spinel Ga2ZnO4 (Fd-3m, #227), vanadium-for-Zn substitution, site fraction 1/4
functional: r²SCAN+rVV10
remark: doubtful: the run may have ended in a false, metastable or unconverged electronic or spin state
substitution energy E_sub: 0.6 eV

Sr3SeTeS (C2/m, #12)
functional: LDA
remark: doubtful: it includes the strain energy of another functional's geometry
ΔE_mix vs. P-3m1 Sr3SeTe2 and P-3m1 Sr3SeS2: 38.31 meV atom⁻¹

Al15Ag6Y6Ge (P1, #1)
functional: r²SCAN+SOC
average DOS within approximately ±0.4 eV of the Fermi level: 0.361 states/eV per atom

Ga4Ba3Si2 (C2/m, #12)
functional: BEEF-vdW
average DOS within approximately ±0.4 eV of the Fermi level: 0.483 states/eV per atom

Ti4NbGe3 (I4/mcm), (101) surface, 4.5 Å film
functional: r2SCAN
work function φ: 3.9 eV

ordered Cd0.8Hg0.2Se0.2Te0.8 (010) surface (Imm2, #44), 11.4-Å-thick slab
functional: HSE12
calculated direct gap E_g,dir: 1.771 eV

Al2PdCaSi (Fmm2, #42)
functional: PBEsol
average DOS within approximately ±0.4 eV of the Fermi level: 0.284 states/eV per atom
VRH shear modulus G: 49.54 GPa
aggregate Young's modulus Y (VRH): 126.0 GPa
Hill-averaged Poisson ratio: 0.272
longitudinal sound speed in the polycrystalline material: 6.162 km s⁻¹
aggregate shear-wave velocity V_S: 3.448 km s⁻¹

MgCdZnS3 (Cm), neutral S vacancy (next to 2 Cd, 1 Mg and 1 Zn), 36-atom cell
functional: r2SCAN
average outward displacement of the defect's nearest neighbors: -0.219 Å
maximum host-atom displacement Δr_max: 0.625 Å

Zn13Ni (110) surface (C2/m, #12), 12.0-Å-thick slab
functional: HSE06
work function φ: 4.5 eV

AlCuAgSc (F-43m, #216), Pb_Al, site fraction 1/8
functional: LDA
average DOS within approximately ±0.4 eV of the Fermi level: 0.375 states/eV per atom

D03 GaFe3, Ca_Fe (next to 4 Fe and 4 Ga), site fraction 1/24
functional: PBEsol
lattice parameter a: 5.742 Å
average nearest-neighbor distance at the 8-coordinate dopant site: 2.628 Å
ΔV_atom/V_atom: 3.976 %

TiWB2 (Amm2), neutral Ti-on-W antisite, 28-atom cell
functional: HSE06
average DOS within approximately ±0.4 eV of the Fermi level: 0.172 states/eV per atom

Ti3Te4 (110) surface (C2/m, #12), 7.1-Å-thick slab
functional: r2SCAN
remark: doubtful: the gap is so narrow that the bands may be crossed or inverted
calculated direct gap E_g,dir: 0.078 eV

Y3As2Bi (10-10) surface (P-3m1, #164), 14.3-Å-thick slab
functional: r2SCAN
mean nearest-neighbor separation: 2.837 Å
geometric slab thickness excluding atomic radii: 13.02 Å
smallest interatomic separation: 2.703 Å

Zn3Ca2Sr (P4/mmm, #123)
functional: BLYP
volume per atom: 27 Å³ per atom

AlZn5Ag2 (I4/mmm, #139), Li_Zn (next to 4 Ag, 2 Al and 6 Zn), site fraction 1/20
functional: HSE06
average DOS within approximately ±0.4 eV of the Fermi level: 0.245 states/eV per atom

Cu3Au-type Cu3Pt, vanadium-for-Pt substitution, site fraction 1/8
functional: PBEsol
remark: doubtful
total spin moment per cell: 2.515 μB

BiAgCs2Cl6 (100) surface (I4/m, #87), 11.3-Å-thick slab
functional: r2SCAN
remark: doubtful: it includes the strain energy of another functional's geometry
surface energy σ: 0.3 J/m2

Ba3Se2Po (P-3m1, #164)
functional: HSE06
lattice parameter a: 4.807 Å
lattice constant c: 11.85 Å
mass per unit volume: 5.454 g/cm3
mean nearest-neighbor separation: 3.377 Å
smallest interatomic separation: 3.346 Å

Rb2PoBr6 (111) surface (Fm-3m, #225), 6.2-Å-thick slab
functional: HSE06
electron affinity: 3.4 eV

LaPt2Zn2 (I4/mmm)
functional: r2SCAN
average DOS within approximately ±0.2 eV of the Fermi level: 0.427 states/eV per atom

SnZrO4 (100) surface (I-4m2, #119), 5.9-Å-thick slab
functional: HSE06
ionization potential: 7.4 eV

Sr3GaSb3 (P21/c), Cd substituting for Ga (site 1 of 2), 1 in 8
functional: HSE06
calculated maximum gap around the Fermi energy: 0.765 eV
calculated E_gap (HOMO-LUMO): 0.000 eV

ordered Hf0.2Ti0.8S2 (P-3m1, #164), neutral V_Ti (site 1 of 2), vs. pure elements, 45 atoms/cell
functional: rev-vdW-DF2
remark: doubtful: it includes the strain energy of another functional's geometry
energy of formation: 6.1 eV